Simulation summary

In the lab, SrRuO3 (perovskite, Pnma) shows an ordered moment of 1.4 μB (for Ru, neutron diffraction). We ran LDA on SRO [I4/mcm, no. 140] and found that its mean density of states in a window of roughly ±0.2 eV centred on E_F is 0.677 states/eV per atom, its spin polarisation of the electronic states near the Fermi level is -14.94 % and its maximum local spin moment is 0.975 μB. Experiment gives GaN (wurtzite, P63mc) a = 3.189, c = 5.186 Å (single crystal, 5e+19 carriers per cm³, 298 K, high-pressure grown platelets). Experiment gives GaN (wurtzite, P63mc) at ambient pressure a density of 6.1 g/cm³ (300 K). When wurtzite GaN [P63mc] (at 6 GPa) is calculated with GGA-PBE, the lattice constant a is 3.184 angstrom, the c-axis lattice parameter is 5.187 angstrom, the crystal density is 6.106 g/cc, the average nearest-neighbor distance is 1.947 angstrom, the min. Ga–1NN distance is 1.947 angstrom and the longest Ga bond length in the first coordination shell is 1.954 angstrom. We ran LDA on InB₄Sb₅ [R3m, no. 160] (remark: doubtful) and found that its mean density of states in a window of roughly ±0.2 eV centred on E_F is 0.251 states/eV per atom. When MoVS4 [P-6m2] (+1% uniaxial strain along [1-100]) is calculated with PBE+D3(BJ), the mean density of states in a window of roughly ±0.2 eV centred on E_F is 0.308 states/eV per atom, the spin polarisation of the electronic states near the Fermi level is -39.27 %, the maximum local spin moment is 0.704 μB, the total energy per atom referenced to zero strain is 0.964 meV per atom and the uniaxial stress σ (positive in tension) is 1.929 GPa. When Ti₂CaBaO₆ [I4̄2m, no. 121] ((100)-plane biaxial strain: +1.2%) is calculated with WC, the calculated energy gap is 1.97 eV. When barium hexafluorostannate [R3̄, no. 148] is calculated with GGA-PBE (remark: doubtful), the harmonic mean of the directional hole effective masses is 8.359 m_e. We ran GGA-PBE on GeSiO₄ [P2₁, no. 4] ((100)-plane biaxial strain: -3.6%) and found that its average volume per atom is 14.4 Å³ per atom. When elpasolite LaLiCs₂I₆ is calculated with RPBE, the average volume per atom is 50.2 Å³ per atom. We ran PBE+U on Ni₂LaCaO₆ [Fm3̄m, no. 225] and found that its maximum local spin moment is 1.234 μB. When SiGe₂N₄ [Pm, no. 6] is calculated with HSE06@PBE, the calculated smallest direct gap is 4.224 eV. We ran r²SCAN on Cd3ZnS4 [Cm] (+2.4% uniaxial strain along [100]) and found that its longest Cd bond length in the first coordination shell is 2.581 angstrom and its avg. transverse strain ε_T is -0.855 %. We ran GGA-PBEsol on ZrSiC2 [R3m] (+1.5% uniaxial strain along [0001]) and found that its average volume per atom is 13.2 Å³ per atom.